Simulation summary

Formula & Symmetry & System & Theory & Remark & Result \\
\hline
anatase TiO2 & No. 141 & N substitutional on O, net spin 1 μB at charge +6 and 0 μB at charge +5, in a metastable form at charge +6 & HSE06 & it has rearranged away from the named sites; one charge is never the lowest (negative U); an unsure charge correction; the host itself traps this carrier about as well & charge-state transition level (6+/5+) referenced to the VBM 0.44 eV; charge-state transition level (6+/5+) under the CBM 3.23 eV \\
4H-SiC & P63mc & Cl on C's site next to vanadium (V, which isn't a vacancy) on Si's site, on the quasi-cubic site of C and the quasi-cubic site of Si, net spin 3 μB at charge +1 and 2 μB at charge 0 & DD-r2SCAN & the spin is unsure & charge-state transition level (+/0) referenced to the VBM 2.87 eV; charge-state transition level (+/0) under the CBM 0.63 eV \\
tausonite (SrTiO3) & - & Pd substitutional on Sr & G₀W₀@r2SCAN + r2SCAN relaxation energies & less sure for a partly filled d or f shell; the host's gap is unsure; not converged with the cell's size; not checked against measurements & charge-state transition level (2+/+) referenced to the VBM 0.82 eV; charge-state transition level (+/0) referenced to the VBM 1.09 eV \\
Zn2SnO4 & P4122 & Gd on Sn's site & r2SCAN with HSE06 band edges + a polaron self-interaction correction & may be too deep; a charge may not be stable; the host's gap may be too narrow; the carriers probably lie mostly on the host's atoms; this method missed its lab check; 4f levels left out & charge-state transition level (0/−) referenced to the VBM 0.95 eV; charge-state transition level (0/−) under the CBM 2.32 eV \\
cobalt interstitial in amorphous Zn2SiO4 & - & mean over cells' lowest sites & HSE06 on r2SCAN geometries & not checked against measurements; a learned potential made the glass; charge or spin leaves the guest in some cells; an electronic state is unsure; inside a band & charge-state transition level (0/−) referenced to the VBM 4.41 eV \\
ordered Hf0.5Zr0.5O2 & No. 4 & Cd substitutional on Zr, an ordered alloy & G₀W₀@r2SCAN + r2SCAN relaxation energies & may be too deep; a charge may not be stable; the host's gap may be too narrow; the carriers probably lie mostly on the host's atoms; not converged with the cell's size; not checked against measurements & charge-state transition level (0/−) referenced to the VBM 1.41 eV; charge-state transition level (−/2−) referenced to the VBM 0.74 eV \\
an extra Tl atom in fluorosilicate glass (SiOF) with 7% F & - & mean over cells' lowest sites & PBEsol on r2SCAN geometries & not checked against measurements; the glass is a bond-switching model & charge-state transition level (+/0) referenced to the VBM 5.06 eV \\
zircon (ZrSiO4) & - & Mo substitutional on Si & G₀W₀@r2SCAN + r2SCAN relaxation energies & less sure for a partly filled d or f shell; the host's gap may be too narrow; not converged with the cell's size; not checked against measurements & charge-state transition level (2+/+) referenced to the VBM 3.17 eV \\
rhombohedral BaTiO3 & R3m & interstitial N & HSE06 & a lower state may be missing; an unsure finite-size correction; the host's gap is unsure; this method missed its lab check & charge-state transition level (5+/3+) referenced to the VBM 0.83 eV; charge-state transition level (5+/3+) under the CBM 3.33 eV \\
α-As2Se3 & - & Nb substitutional on As, on the 4e site with 3 Se neighbours at a mean 2.43 Å & G₀W₀@r2SCAN + r2SCAN+rVV10 relaxation energies & less sure for a partly filled d or f shell; not converged with the cell's size; not checked against measurements & charge-state transition level (2+/+) referenced to the VBM 0.61 eV \\
Ta3N5 & Cmcm & Sc on Ta's site, on the 4c site with 6 N neighbours at a mean 2.08 Å & DD-RSH-CAM & less sure for a partly filled d or f shell & charge-state transition level (3+/2+) referenced to the VBM 0.90 eV; charge-state transition level (3+/2+) under the CBM 1.41 eV; charge-state transition level (2+/2−) referenced to the VBM 1.03 eV; charge-state transition level (2+/2−) under the CBM 1.28 eV \\
monoclinic HfO2 & - & Si substitutional on Hf next to a W substitutional on Hf, net spin 2 μB at charge 0 and 1 μB at charge -1, in a metastable form at charge 0 & HISS & may be a broken-symmetry spin state; this method missed its lab check & charge-state transition level (0/−) referenced to the VBM 4.17 eV; charge-state transition level (0/−) under the CBM 2.40 eV \\
wurtzite AlN & No. 186 & Zn substitutional on Al next to a vacancy on the Al sublattice, net spin 3 μB at charge +1 and 2 μB at charge 0 & HISS & the same atoms are lower as another defect; the spin is unsure; may be a broken-symmetry spin state; this method missed its lab check & charge-state transition level (+/0) referenced to the VBM 0.94 eV; charge-state transition level (+/0) under the CBM 5.68 eV \\
CuAu-ordered Ga0.5Al0.5As & No. 115 & Nb substitutional on Ga, an ordered alloy & DD-RSH-CAM & not converged with the cell's size; less sure for a partly filled d or f shell; a charge may not be stable & charge-state transition level (0/−) referenced to the VBM 2.00 eV; charge-state transition level (0/−) under the CBM 0.01 eV \\
P_Cl defect in a free-standing BiOCl monolayer & - & - & rev-vdW-DF2 & a shallow level, mostly set by the cell's size; depends on the cell's size; one charge is never the lowest in HSE06 (negative U); such values missed their lab check & charge-state transition level (2+/+) referenced to the VBM 2.60 eV; charge-state transition level (2+/+) under the CBM 0.15 eV; vacuum-referenced (+2/+1) charge transition level -5.06 eV \\
zinc-blende ZnS & - & P substitutional on S, net spin 0 μB at charge +1 and 1 μB at charge 0 & HISS & this method missed its lab check & charge-state transition level (+/0) referenced to the VBM 0.77 eV; charge-state transition level (+/0) under the CBM 3.15 eV \\
rhombohedral Bi2Se3 & No. 166 & Sn substitutional on Se, on the 6c site with 3 Bi neighbours at a mean 2.85 Å & DD-RSH-CAM & spin-orbit coupling matters here, and is left out; a less sure level; may be too deep; this method missed its lab check & charge-state transition level (4+/3+) referenced to the VBM 0.49 eV; charge-state transition level (4+/3+) under the CBM 0.25 eV \\
alpha-quartz SiO2 & P3221 & Ge on Si's site next to a vacancy of O, net spin 0 μB at charge +2 and 1 μB at charge +1 & r²SCAN & one charge is never the lowest (negative U); an unsure charge correction; this method missed its lab check & charge-state transition level (2+/+) referenced to the VBM 1.31 eV; charge-state transition level (2+/+) under the CBM 5.29 eV \\
ferroelectric LiTaO3 & No. 161 & interstitial Pt & r2SCAN with HSE06 band edges & a lower state may be missing; spin-orbit coupling matters here, and is left out; less sure for a partly filled d or f shell; an unsure finite-size correction; the host's gap is unsure; the guest may have taken a host atom's site & charge-state transition level (4+/2+) referenced to the VBM 3.17 eV; charge-state transition level (4+/2+) under the CBM 2.27 eV \\
ordered PbZr0.5Ti0.5O3 & No. 160 & Ir substitutional on Pb, on the 3a site with 9 O neighbours at a mean 2.77 Å & r2SCAN with HSE06 band edges & a lower state may be missing; spin-orbit coupling matters here, and is left out; less sure for a partly filled d or f shell; a charge may not be stable; the host's gap is unsure & charge-state transition level (2+/+) referenced to the VBM 1.33 eV; charge-state transition level (2+/+) under the CBM 2.55 eV; charge-state transition level (+/0) referenced to the VBM 1.48 eV; charge-state transition level (+/0) under the CBM 2.40 eV \\
zinc-blende GaP & - & Ru substitutional on Ga, in its lowest form at each charge & r²SCAN & not checked against measurements & charge-state transition level (+/0) referenced to the VBM 0.72 eV; pressure coefficient of ε(+1/0) − EV -6 meV/GPa; pressure coefficient of the (+1/0) transition level relative to the conduction band, as depth below the CBM -13 meV/GPa \\
MgAl2O4 spinel & No. 227 & Bi substitutional on Al & G₀W₀@r2SCAN + r2SCAN relaxation energies & spin-orbit coupling matters here, and is left out; the host's gap may be too narrow; not converged with the cell's size; not checked against measurements & charge-state transition level (+/0) referenced to the VBM 3.29 eV \\
zinc-blende GaAs & F-43m & Au on Ga's site, net spin 3 μB at charge +1 and 2 μB at charge 0 & HSE06 & the spin is unsure; one charge would lose its carrier to a band & charge-state transition level (+/0) referenced to the VBM -0.04 eV; charge-state transition level (+/0) under the CBM 1.38 eV \\
N substitutional at the S site of freestanding single-layer 1T-SnS2 & - & - & r2SCAN+rVV10 & such values missed their lab check & charge-state transition level (2+/0) referenced to the VBM -0.13 eV; charge-state transition level (2+/0) under the CBM 2.08 eV; vacuum-referenced (+2/0) charge transition level -7.24 eV \\